Computed values

formula  space group  system  theory  remark  result  lab value
CaSc2CO2  I4/mmm  neutral O vacancy, 30-atom cell  GGA-PBE  -  mean outward shift of the defect site's first shell of neighbours 0.037 Å; largest shift of a host atom 0.055 Å  -
bcc Fe  -  -  GGA-PBE  -  magnetic moment 2.23 μB per atom  saturation moment per atom = 2.216 μB (near 0 K)
rutile IrO2  -  (001) facet, 7.9 Å slab  GGA-PBEsol  -  mean distance to the nearest neighbour 1.914 Å; distance between the film's outermost nuclei 6.304 Å; shortest distance between two atoms 1.881 Å  -
Ti-Nb-Co-Ru compound Ti2Nb2CoRu3  Fmmm, no. 69  -  WC  doubtful: it includes the strain energy of another functional's geometry  formation energy -0.40 eV per atom  -
ZnSiO3  C2/m, no. 12  -  GGA-PBEsol  -  lattice constant a 12.20 Å; lattice constant b 2.822 Å; lattice constant c 5.727 Å; density 4.945 g/cm³; mean distance to the nearest neighbour 1.766 Å; β of the conventional cell 105.4 °  ZnSiO3 (ilmenite, R-3): density = 5.253 g/cm³ (X-ray density, powder X-ray diffraction)
CuAl2O4 spinel  -  -  WC  doubtful  density of states within about 0.4 eV of the Fermi level 0.450 states/eV per atom; spin polarisation near the Fermi level -78.68 %  -
cobalt nickel silicide (CoNiSi)  F-43m, no. 216  (110) facet, 7.6 Å slab  GGA-PBE  -  surface energy 1.34 J/m²  -
potassium magnesium antimonide (KMgSb)  P63mc, no. 186  (10-10) facet, 4.2 Å slab  PBE0@PBE  -  electron affinity 2.11 eV  -
hafnium zirconium nitride (Hf2Zr2N3)  R3m, no. 160  (11-20) facet, 8.1 Å slab  r2SCAN meta-GGA  doubtful: it includes the strain energy of another functional's geometry  surface energy 2.43 J/m²  -
BP  -  2D sheet  optB86b-vdW  -  ionization energy 5.24 eV  -
In2CO  P3m1, no. 156  (11-20) facet, 5.6 Å slab  GGA-PBE  -  calculated band gap 0.00 eV  -
indium gallium aluminum nitride (InGaAl2N4)  P3m1, no. 156  (11-20) facet, 4.8 Å slab  HSE06@PBE  -  calculated smallest direct gap 2.198 eV  -
diamond-cubic Ge  -  -  PET-OMat-S (machine-learned potential)  -  longitudinal speed of sound in a polycrystal 4.703 km/s; transverse speed of sound in a polycrystal 2.881 km/s; elastic Debye temperature 328.3 K  longitudinal speed of sound = 5400 m/s (low frequency), transverse speed of sound = 3.2 km/s (cubic), Debye temperature = 378 K (diamond, 0 K)
Cu-Zn compound Cu5Zn2  R-3m, no. 166  -  PET-OMat-S (machine-learned potential)  -  bulk modulus 123 GPa  -
vanadium niobium sulfide (VNbS4)  Cmmm, no. 65  (100) facet, 16.4 Å slab  GGA-PBE  -  work function 5.26 eV  -
thallium indium selenide (TlInSe2)  I4/mcm, no. 140  (101) facet, 5.1 Å slab  r2SCAN+rVV10  -  electron affinity 3.42 eV  -
PdAs2  Pa-3  Cu substituting for Pd, 1 in 8  GGA-PBEsol  -  density of states within about 0.4 eV of the Fermi level 0.290 states/eV per atom  -
calcium palladium silicide (CaPd2Si2)  I4/mmm, no. 139  (100) facet, 4.2 Å slab  r2SCAN meta-GGA  doubtful  density of states within about 0.2 eV of the Fermi level 0.612 states/eV per atom  -
In2Si2O7  C2/m, no. 12  -  GGA-PBEsol  -  mean distance from Si to its 5 nearest neighbours 1.860 Å  -
TiO2(B)  C2/m, no. 12  (100) facet, 5.8 Å slab  MACE-MPA-0 (machine-learned potential)  -  surface energy 0.35 J/m²  TiO2 (rutile, P42/mnm): mean surface energy = 2.2 J/m² (calorimetry)
TiHf2NbO8  C2/m  F substituting for O (next to 2 Hf and 1 Nb), 12.5% F  r2SCAN meta-GGA  doubtful: the average over energy may be far from the value at the Fermi level itself, and can even change the other way  density of states within about 0.4 eV of the Fermi level 0.315 states/eV per atom  -
magnesium cadmium oxide (MgCd2O3)  P-3m1, no. 164  (10-10) facet, 8.4 Å slab  DFT-LDA  -  work function 5.54 eV  -
Pt-Cu-Zn compound Pt2CuZn  Fm-3m, no. 225  -  MACE-MPA-0 (machine-learned potential)  -  volume 14.1 Å³ per atom  -
gallium aluminum antimonide (GaAl4Sb5)  Imm2, no. 44  (100) facet, 8.7 Å slab  r2SCAN meta-GGA  -  surface energy 0.63 J/m²  -
TaSbO5  Amm2, no. 38  neutral interstitial lithium atom, supercell size: 28 atoms, reference: pure elements  revPBE  doubtful: it includes the strain energy of another functional's geometry  formation energy -1.88 eV  -
W3MoS4Se4  P-6m2, no. 187  arsenic at the selenium position (next to 3 Mo), 1 in every 12 substituted  PET-OMAD-S (machine-learned potential)  doubtful: it includes the strain energy of another functional's geometry  substitution energy 1.17 eV  -
α-PbO2-type GeO2  Pbcn, no. 60  neutral interstitial hydrogen atom, 24-atom supercell  GGA-PBEsol  -  largest shift of a host atom 0.144 Å  -
magnesium beryllium zinc sulfide (Mg2BeZn2S5)  R3m, no. 160  arsenic at the sulfur position (next to 1 Be and 3 Zn), 1 in every 20 substituted  PET-OMat-S (machine-learned potential)  -  substitution energy 2.45 eV  -
Ti2CN  R-3m  -  GGA-PBEsol  -  density of states within about 0.2 eV of the Fermi level 0.323 states/eV per atom; mean Fermi velocity 6.125 10⁵ m/s  -
ZrNF  F-43m, no. 216  (110) facet, 9.1 Å slab  r2SCAN+rVV10  -  electron affinity 1.78 eV  -
LiGaSe2  Pna21  I substituting for Se (site 1 of 2), 1 in 16  PBEsol+D3(BJ)  doubtful: it includes the strain energy of another functional's geometry  substitution energy 1.07 eV  -
gallium aluminum phosphide (GaAl4P5)  Cm, no. 8  neutral vacancy on the aluminum sublattice (site 3 of 4), 30-atom supercell  r2SCAN+D3(BJ)  -  calculated widest gap near the Fermi level 1.057 eV; calculated gap between filled and empty levels 0.032 eV  -